With RPBE//rev-vdW-DF2, we obtain for SiHCl₃* dissociation to SiHCl₂* + Cl* at the (111) surface of molybdenum (remark: not checked against measurements) a reaction energy (each species adsorbed separately) of -2.65 eV.

Calculations on H–P bond cleavage in adsorbed PH on Ir(111), leaving H* and P* with optB88-vdW//rev-vdW-DF2 (remark: not checked against measurements) yield a reaction energy (each species adsorbed separately) of -0.58 eV.

Calculations on the reaction Si2H6* → SiH3SiH2* + H* on Si-terminated NiSi2(111) with r²SCAN+rVV10//rev-vdW-DF2 (remark: not checked against measurements) yield a reaction energy (each species adsorbed separately) of -0.98 eV.

Calculations on the loss of F from Al(CH₃CH(CH₂)CH₃)F* to form Al(CH₃CH(CH₂)CH₃)* and F* on the mixed Al/Co termination of CoAl(110) with RPBE//rev-vdW-DF2 (remark: this method puts whole depositions too far uphill) yield a reaction energy (each species adsorbed separately) of 0.53 eV.